Calculated properties

Calculations on the interface of β-AlIn0.5Ga0.5O3 with β-AlGaO3 on a (001) β-Ga2O3 substrate with a dielectric-dependent hybrid + SOC (remark: this method failed a lab check: barrier for holes) yield a VBM of β-AlIn0.5Ga0.5O3 relative to β-AlGaO3 of 0.172 eV.
With r2SCAN+rVV10, we obtain for tetragonal Hf2Si(001) on a hexagonal TiSe(10-10) substrate a work of interfacial separation of 2.89 J m⁻², a d_min (film–substrate) of 2.57 Å and a work function difference (Hf2Si minus TiSe) of 0.268 eV.
With r2SCAN+rVV10, we obtain for hexagonal PrBr3(11-20) on a tetragonal BAsO4(100) substrate a work of interfacial separation of 0.215 J m⁻², a d_min (film–substrate) of 2.84 Å and an interfacial dipole shift of 0.168 eV.
With r2SCAN+rVV10 with HSE06 band edges, we obtain for Fm-3m Cu(100) on Pnma CaSnO3(010) (remark: this method failed a lab check: a barrier's change between two metals on one substrate) an n-type Schottky barrier height of 1.29 eV and a p-type Schottky barrier height of 2.92 eV.
With r2SCAN+rVV10 with HSE06 band edges, we obtain for the trigonal HfS2(0001)/zircon-type HfSiO4(101) interface a VBM of HfS2 relative to HfSiO4 of -0.255 eV and a CBM of HfS2 relative to HfSiO4 of -5.70 eV.
With r2SCAN, we obtain for the (101) surface of Li2Cu3 (P-1) a vacuum work function of 2.90 eV.
Calculations on fcc Cu(111) on a rhombohedral Bi2Te2Se(0001) substrate with r2SCAN+rVV10 yield a d_min (film–substrate) of 2.71 Å and an interfacial dipole shift of 0.726 eV.
Calculations on In0.875Ga0.125As/In0.8125Al0.1875As0.875P0.125 on In0.875Al0.125As(001) with HSE06 + SOC yield a CBM of In0.8125Al0.1875As0.875P0.125 relative to In0.875Ga0.125As of 0.296 eV, a VBM of In0.875Ga0.125As relative to In0.8125Al0.1875As0.875P0.125 of 0.125 eV, a calculated band gap Eg of In0.875Ga0.125As of 0.338 eV and a calculated band gap Eg of In0.8125Al0.1875As0.875P0.125 of 0.760 eV.
With r2SCAN+rVV10 with HSE06 band edges, we obtain for the Cu(110)/single-layer PtTe2 junction (remark: this method failed a lab check: a barrier's change between two contacts, against spectra) an n-type Schottky barrier height of 0.700 eV and a p-type Schottky barrier height of -0.0493 eV.
Calculations on cubic GeTe(111) on a cubic InP(111)B substrate, lattice match 3 with r2SCAN+rVV10 yield a work of interfacial separation of 0.914 J m⁻², a d_min (film–substrate) of 2.38 Å and an interfacial dipole shift of -0.0703 eV.
Calculations on cubic Cu3TaS4(110) on a cubic ZnS(110) substrate with r2SCAN+rVV10 yield a work of interfacial separation of 0.818 J m⁻², a d_min (film–substrate) of 2.19 Å and an interfacial dipole shift of -0.296 eV.
With r2SCAN+rVV10, we obtain for hexagonal LaSeF(0001) on a cubic BeSe(111)A substrate a work of interfacial separation of 1.34 J m⁻², a d_min (film–substrate) of 2.23 Å and an interfacial dipole shift of -0.165 eV.
With r2SCAN, we obtain for the NiSi2/AlGaSb2(001) metal-semiconductor junction an interface energy E_int of 0.847 J m⁻².
Calculations on face-centered cubic Au(111) on an orthorhombic K2PtS2(001) substrate with r2SCAN+rVV10 yield a d_min (film–substrate) of 3.22 Å and an interfacial dipole shift of 3.04 eV.
Calculations on pyrite CoS2(100) on a tetragonal AlGaAs2(001) [zincblende (100)] substrate with r2SCAN+rVV10 (remark: this method failed a lab check: work of separation) yield a work of interfacial separation of 0.795 J m⁻².
Calculations on rhombohedral NaYS2(10-14) on a cubic BaSnO3(100) substrate with r2SCAN+rVV10 yield a work of interfacial separation of 2.04 J m⁻², a d_min (film–substrate) of 2.44 Å and an interfacial dipole shift of 0.525 eV.
With r2SCAN with HSE06 band edges, we obtain for Ga3Pt on top of a-SiO2 (remark: a learned potential made the glass; doubtful) a p-type Schottky barrier height of 4.91 eV.
Calculations on P63/mmc Ti2AlN(0001) on Pnma BaCO3(100) with r2SCAN+rVV10 (remark: this method failed a lab check: work of separation) yield a work of interfacial separation of 1.55 J m⁻².
With r2SCAN with HSE06 band edges, we obtain for Pt3Nb on top of a-ZrO2 (remark: a learned potential made the glass; doubtful) a p-type Schottky barrier height of 3.26 eV.
With r2SCAN+rVV10 with HSE06 band edges, we obtain for the polar orthorhombic ZrO2(100)/rhombohedral NaN3(01-12) interface a VBM of ZrO2 relative to NaN3 of -1.09 eV and a CBM of ZrO2 relative to NaN3 of -0.822 eV.
Calculations on P-3m1 Sb2Te(0001) on Im-3m W(110), fit 4 with r2SCAN+rVV10 yield a work of interfacial separation of 1.83 J m⁻², a d_min (film–substrate) of 2.68 Å and a work function difference (Sb2Te minus W) of -0.596 eV.
Calculations on Fm-3m Ag(110) on Pm-3m CoAl(110) with r2SCAN+rVV10 yield a work of interfacial separation of 2.75 J m⁻², a d_min (film–substrate) of 2.64 Å and a work function difference (Ag minus CoAl) of -0.684 eV.
Calculations on In0.25Al0.1875Ga0.5625As/GaP0.6875Sb0.3125 on GaAs(001) with HSE06 + SOC yield a CBM of GaP0.6875Sb0.3125 relative to In0.25Al0.1875Ga0.5625As of 0.345 eV, a VBM of In0.25Al0.1875Ga0.5625As relative to GaP0.6875Sb0.3125 of -0.154 eV, a calculated band gap Eg of In0.25Al0.1875Ga0.5625As of 1.26 eV and a calculated band gap Eg of GaP0.6875Sb0.3125 of 1.46 eV.
Calculations on the GeI2/WTeSe vdW heterojunction with HSE06 with r2SCAN's spin-orbit shift yield a calculated band gap Eg of WTeSe of 1.49 eV and a calculated band gap Eg of GeI2 of 2.66 eV.